Simulation summary

DFT-PBEsol run on chalcopyrite CdGeAs2, Fe substituting for Cd (Fe_Cd), 1 out of 8 (remark: doubtful) finished: substitution energy = 1.24 eV
DFT-r2SCAN run on CoPdZn6 in P4/mmm, Fe substituting for Pd, 1 in 4 finished: substitution energy = 1.03 eV
r²SCAN+rVV10 run on tetragonal Ba-Ca-Pd compound BaCa3Pd in I4mm, Co substituting for Pd (Co_Pd), 1 out of 5 finished: substitution energy = 2.61 eV
PET-OMAD-S (machine-learned potential) run on monoclinic Ti-Nb-Al compound Ti2NbAl9 in C2/m, Ge substituting for Al (Ge_Al) (site 2 of 5), 1 out of 27 finished: substitution energy = -0.06 eV
DFT-r2SCAN run on La5Ag4Al in P4/mmm, Si substituting for Al, 1 in 4 finished: substitution energy = -0.42 eV
SevenNet-l3i5 (machine-learned potential) run on BaMgS2O8 in R-3, Te substituting for S, 1 in 8 finished: substitution energy = 3.62 eV
rVV10 run on rhombohedral GeBi2Te4 in R-3m, Na substituting for Ge (Na_Ge), 1 out of 4 finished: substitution energy = -0.99 eV
rev-vdW-DF2 run on monoclinic yttrium scandium aluminum nitride (Y2ScAlN4) in C2/m, La substituting for Y (La_Y), 1 out of 8 (remark: doubtful: it includes the strain energy of another functional's geometry) finished: substitution energy = 2.02 eV